Computed values

Task: estimate the r2SCAN result for Y<sub>2</sub>Ti<sub>2</sub>Ge<sub>2</sub>C [I4/mmm, no. 139].
Answer: average imaginary part of the interband relative permittivity (800–2500 nm) 21

Q: What does r2SCAN give for La<sub>3</sub>Rh<sub>3</sub>Ga [Cmcm, no. 63]?
A: The elastic tensor component C<sub>11</sub> is 132 GPa, the elastic tensor component C<sub>12</sub> is 80.1 GPa, the elastic tensor component C<sub>13</sub> is 82.8 GPa, the elastic tensor component C<sub>22</sub> is 92.2 GPa, the elastic tensor component C<sub>23</sub> is 79.8 GPa and the elastic tensor component C<sub>33</sub> is 95.0 GPa.

Q: What does r2SCAN give for LaCuGa<sub>2</sub>Al [I-4m2, no. 119] (remark: metallic, and in good metals electrons carry most of the heat)?
A: The Wiedemann–Franz estimate of κ<sub>e</sub> at room temperature is 38 W/m·K, the Pugh ratio (K/G) is 1.60, the P-wave velocity V<sub>P</sub> is 5.02 km s⁻¹, the transverse sound velocity is 2.93 km s⁻¹, the average sound speed v<sub>avg</sub> is 3.25 km s⁻¹, the characteristic Debye temperature Θ is 361 K and the κ<sub>L</sub>,min is 0.84 W/m·K.

Task: estimate the r2SCAN+rVV10 result for Y<sub>2</sub>As [Pnma, no. 62].
Answer: free-carrier plasma energy without interband screening 2.24 eV, lowest-energy plasmon 14.90 eV, percentage of solar radiation absorbed by an opaque slab 55 %, VLT (10 nm film) 43 %, width of the energy range where the principal components of Re ε differ in sign 0.00 eV and average imaginary part of the interband relative permittivity (800–2500 nm) 23

Task: estimate the r2SCAN result for SrIn [Pmma, no. 51].
Answer: In quadrupolar coupling constant C<sub>Q</sub> (absolute value) 44.3 MHz and highest NQR transition frequency for In 7.27 MHz

Q: What does r2SCAN+U give for Ba<sub>2</sub>PuAmO<sub>6</sub> [Immm, no. 71]?
A: The average Bader volume per Ba atom is 25.1 Å³, the average Bader volume per Pu atom is 15.4 Å³, the average Bader volume per Am atom is 15.3 Å³ and the average Bader volume per O atom is 15.1 Å³.

Task: estimate the r2SCAN result for TiTe3O8 [Ia-3].
Answer: average Bader volume per Ti atom 6.8 Å³, average Bader volume per Te atom 17.2 Å³ and average Bader volume per O atom 13.8 Å³

Task: estimate the r2SCAN result for Y<sub>3</sub>NiSn<sub>3</sub>Ge<sub>2</sub> [P-62m, no. 189].
Answer: ω<sub>p</sub> 3.67 eV, root-mean-square Fermi velocity 4.45 ×10⁵ m/s, figure of merit ρ<sub>0λ</sub> 17.8 ×10⁻¹⁶ Ω m², lowest plasma frequency ω<sub>p</sub> 2.68 eV, largest principal value of ω<sub>p</sub> 4.08 eV and electrical resistivity times electron mean free path (ρ·λ) for transport along the best axis 14.8 ×10⁻¹⁶ Ω m²

Task: estimate the r2SCAN result for VNi6Cu [P-6m2].
Answer: zz component of the V electric-field-gradient tensor in its principal axis system -0.73 ×10²¹ V/m², EFG asymmetry parameter η at the V site 0.07, V quadrupolar coupling constant C<sub>Q</sub> (absolute value) 0.918 MHz, highest NQR transition frequency for V 0.197 MHz, zz component of the Cu electric-field-gradient tensor in its principal axis system 0.71 ×10²¹ V/m² and EFG asymmetry parameter η at the Cu site 0.15

Task: estimate the r2SCAN result for Zn<sub>17</sub>Al<sub>2</sub> [R-3m, no. 166].
Answer: reflectivity for light of wavelength 450 nm 84 %, reflectivity for light of wavelength 550 nm 84 %, reflectivity for light of wavelength 633 nm 83 % and reflectivity for light of wavelength 650 nm 83 %

Task: estimate the r2SCAN result for HfTiMnFe [P4mm].
Answer: Ti quadrupolar coupling constant C<sub>Q</sub> (absolute value) 3.10 MHz, highest NQR transition frequency for Ti 0.664 MHz, zz component of the Mn electric-field-gradient tensor in its principal axis system -0.35 ×10²¹ V/m², EFG asymmetry parameter η at the Mn site 0.00, Mn quadrupolar coupling constant C<sub>Q</sub> (absolute value) 2.75 MHz and highest NQR transition frequency for Mn 0.826 MHz

Q: What does r2SCAN give for Ca2Rh3IrGa4 [P-4m2]?
A: The width of the energy range where the principal components of Re ε differ in sign is 0.00 eV and the average imaginary part of the interband relative permittivity (800–2500 nm) is 43.

Q: What does r2SCAN give for CaPd<sub>6</sub>Bi<sub>4</sub> [P-6m2, no. 187]?
A: The shortest Pd–Bi distance is 2.69 Å and the shortest Ca–Bi distance is 3.35 Å.

Task: estimate the r2SCAN result for Zr<sub>2</sub>CoCuGe<sub>2</sub> [P3m1, no. 156].
Answer: volume-normalized absorption cross section of a small nanosphere in water (400–700 nm) 10 μm²/μm³ and volume-normalized absorption cross section of a small nanosphere in water (700–1350 nm) 3.0 μm²/μm³

Q: What does r2SCAN give for La<sub>5</sub>Ru<sub>2</sub>Sn [I4/mcm, no. 140]?
A: The La 5d orbital occupancy per atom is 2.1, the occupied La 5d band centre relative to E<sub>F</sub> is -1.89 eV, the La 4f orbital occupancy per atom is 0.2, the occupied La 4f band centre relative to E<sub>F</sub> is -1.48 eV, the Ru 4d orbital occupancy per atom is 7.4 and the occupied Ru 4d band centre relative to E<sub>F</sub> is -1.96 eV.

Q: What does HSE06 give for MnSnVSe<sub>3</sub> [Cmcm, no. 63]?
A: The calculated bandgap is 0.00 eV.

Task: estimate the r2SCAN result for Zr4Ni2Al5 [P2/m].
Answer: imaginary part of the interband dielectric function at 3 eV 16 and imaginary part of the interband dielectric function at 5 eV 8.9

Task: estimate the r2SCAN+U result for FeSnIrO<sub>6</sub> [P-31c, no. 163].
Answer: Fe 3d orbital occupancy per atom 5.6, occupied Fe 3d band centre relative to E<sub>F</sub> -6.96 eV, Sn 5s orbital occupancy per atom 0.6, occupied Sn 5s band centre relative to E<sub>F</sub> -7.23 eV, Sn 5p orbital occupancy per atom 0.8 and occupied Sn 5p band centre relative to E<sub>F</sub> -5.47 eV

Task: estimate the r2SCAN result for LaPdGe<sub>3</sub> [I4mm, no. 107].
Answer: imaginary part of the interband dielectric function at 0.5 eV 31, imaginary part of the interband dielectric function at 0.75 eV 32, imaginary part of the interband dielectric function at 1 eV 26, imaginary part of the interband dielectric function at 1.25 eV 31, imaginary part of the interband dielectric function at 1.5 eV 31 and imaginary part of the interband dielectric function at 2 eV 26

Q: What does r2SCAN+rVV10 give for Tl<sub>2</sub>U<sub>3</sub>Se<sub>6</sub> [C2/m, no. 12]?
A: The mean atomic volume is 31.8 Å³/atom.

Task: estimate the r2SCAN result for LaCo<sub>2</sub>GaC [Cmcm, no. 63].
Answer: La 5d orbital occupancy per atom 2.2, La 4f orbital occupancy per atom 0.2, occupied La 4f band centre relative to E<sub>F</sub> -2.10 eV, Co 3d orbital occupancy per atom 7.7, occupied Co 3d band centre relative to E<sub>F</sub> -2.20 eV and Ga 4s orbital occupancy per atom 1.3

Q: What does r2SCAN give for Ba4Cu3Zn [Pmm2] (remark: metallic, and in good metals electrons carry most of the heat)?
A: The Pugh ratio (K/G) is 1.52, the P-wave velocity V<sub>P</sub> is 2.20 km s⁻¹, the transverse sound velocity is 1.30 km s⁻¹, the average sound speed v<sub>avg</sub> is 1.44 km s⁻¹, the characteristic Debye temperature Θ is 130 K and the κ<sub>L</sub>,min is 0.25 W/m·K.

Q: What does r2SCAN+rVV10 give for CsLuNiSe<sub>3</sub> [P2<sub>1</sub>/m, no. 11]?
A: The mean atomic volume is 29.1 Å³/atom.

Task: estimate the r2SCAN result for La<sub>5</sub>Pd<sub>5</sub>Ag<sub>2</sub> [C2/m, no. 12].
Answer: imaginary part of the interband dielectric function at 0.5 eV 72, imaginary part of the interband dielectric function at 0.75 eV 42, imaginary part of the interband dielectric function at 1 eV 26, imaginary part of the interband dielectric function at 1.25 eV 20, imaginary part of the interband dielectric function at 1.5 eV 17 and imaginary part of the interband dielectric function at 2 eV 14